First-principles data

Crystal, Space group, Case, Functional, Remark, Result
antiperovskite Ca3BiN, Pm-3m, interstitial Bi, r2SCAN with HSE06 band edges, -, zero phonon line (electron capture at charge 0) 0.85 eV; relaxation energy (electron capture at charge 0) 0.31 eV; mean phonon energy (electron capture at charge 0) 39 meV; lower bound on the Huang Rhys factor (electron capture at charge 0) 7.9; classical barrier to nonradiative capture (electron capture at charge 0) 0.24 eV; emission peak if radiative (electron capture at charge 0) 0.54 eV
Ti6NbZn5, Cmmm, "(021) surface plane, Zn termination above Ti and Zn", DFT (r2SCAN), -, work function 3.93 eV
orthoenstatite-type MgGeO3, -, "fluorine atom occupying an oxygen lattice site (FO), 8c site (0.03, 0.69, 0.49), most favorable growth conditions for this defect", r2SCAN with HSE06 band edges, -, formation energy with Fermi level at valence band top (charge +1) -2.36 eV; formation energy with Fermi level at valence band top (charge -1) 6.03 eV
D019 Ni3In, -, "(10-11) surface plane, 2 Ni termination above NiIn", DFT (r2SCAN), -, moment within spheres of topmost atoms (Ni) 0.61 μB
α-quartz SiO2, P3221, sulfur–carbon defect pair (SO–CSi), PBE0, C_Si–S_O(-2) can rearrange into a lower defect; some electrons of C_Si–S_O(-2) may be the host's own; C_Si–S_O can rearrange into a lower defect; the host may rearrange around C_Si–S_O(-2); some electrons of C_Si(-2) may be the host's own; the host may rearrange around C_Si(-2), binding energy (positive if they attract) (C_Si(-2) + S_O(0) → C_Si–S_O(-2)) 1.63 eV
hexagonal BN, -, tantalum interstitial (Ta(i)), r2SCAN+rVV10 with HSE06 band edges, -, transition level above valence band (+2/+1) 1.99 eV; transition level below conduction band (+2/+1) 3.53 eV; transition level above valence band (+1/0) 2.98 eV; transition level below conduction band (+1/0) 2.54 eV; transition level above valence band (0/-1) 4.54 eV; transition level below conduction band (0/-1) 0.98 eV
TbBi2O4Br, P4/mmm, "bromine on the oxygen site (BrO), at the allowed chemical potentials that minimize its formation energy", r2SCAN with HSE06 band edges, -, formation energy with Fermi level in mid gap 2.07 eV
Hf3N4, C2/m, "Ta on Hf's site, site 4i at 0.23 0 0.73", hybrid DFT (HSE06), further charges may be stable, transition level above valence band (+1/0) 1.89 eV; transition level below conduction band (+1/0) 0.00 eV